First-principles data

LAK run on Cs2Cd2Br5Cl [I4/mmm] finished: E_form = -1.70 eV/atom
DFT (r2SCAN) run on La8AgCu2 [C2/m] finished: E_form = -0.11 eV/atom
r2SCAN+D4 run on Sr2As [I4/mmm] finished: E_form = -1.04 eV/atom
DFT (r2SCAN) run on half-Heusler PtLuSb (remark: doubtful: it includes the strain energy of another functional's geometry) finished: E_form = -1.32 eV/atom
DFT (PBEsol) run on AlCu5Co2 [R-3m, no. 166] finished: E_form = 0.08 eV/atom
SOGGA11 run on V3Zr4N7 [R3m, no. 160] (remark: doubtful: it includes the strain energy of another functional's geometry) finished: E_form = -1.44 eV/atom
DFT (PBEsol) run on H2Al2TeSeO10 [C2, no. 5] finished: E_form = -1.54 eV/atom
DFT (PBEsol) run on PtCoWTiSi4 [Cm, no. 8] finished: E_form = -0.45 eV/atom
DFT (PBEsol) run on ordered PbSi1.5Ge2.5 [Imm2, no. 44] finished: E_form = 0.17 eV/atom
DFT (PBEsol) run on Sn2LaKO6 [I-42m, no. 121] finished: E_form = -2.15 eV/atom
hybrid DFT (HSE06) run on CuSbSF2 [Cmcm] finished: E_form = -1.30 eV/atom
MS-PBEl run on HgGeTe [P3m1, no. 156] (remark: doubtful: it includes the strain energy of another functional's geometry) finished: E_form = -0.02 eV/atom
hybrid DFT (HSE06) run on AuPd2Ca3 [Cmmm, no. 65] (remark: doubtful: it includes the strain energy of another functional's geometry) finished: E_form = -0.75 eV/atom
SevenNet-l3i5 (machine-learned potential) run on SnMn3N [Cmcm, no. 63] finished: E_form = -0.16 eV/atom
DFT (LDA) run on Sc4Sb3S [Cmmm, no. 65] (remark: doubtful: it includes the strain energy of another functional's geometry) finished: E_form = -1.22 eV/atom
hybrid DFT (HSE06) run on TiVMoCo [P4mm] (remark: doubtful: it includes the strain energy of another functional's geometry) finished: E_form = -0.02 eV/atom
SG4 run on Pt3Zr2Se10 [C2/m, no. 12] (remark: doubtful: it includes the strain energy of another functional's geometry) finished: E_form = -0.74 eV/atom
SevenNet-0 (machine-learned potential) run on ScNbSi [I4/mmm] finished: E_form = -0.70 eV/atom
hybrid DFT (HSE06) run on PbLaSbO6 [P312, no. 149] finished: E_form = -1.87 eV/atom
WC run on Ni5Ti3 [P4/mmm, no. 123] (remark: doubtful: it includes the strain energy of another functional's geometry) finished: E_form = -0.44 eV/atom
rev-vdW-DF2 run on ordered Sn0.5Ge0.5Bi2Te4 [Cm, no. 8], freestanding sheet, 1 layer finished: E_form = -0.15 eV/atom
DFT (r2SCAN) run on Cu2BaSi [Pmmn, no. 59] finished: E_form = -0.29 eV/atom
DFT (r2SCAN) run on MoVO5 [Cm, no. 8] finished: E_form = -2.26 eV/atom
PET-OMat-S (machine-learned potential) run on AuCuRb2IBr5 [Fmm2, no. 42] finished: E_form = -0.99 eV/atom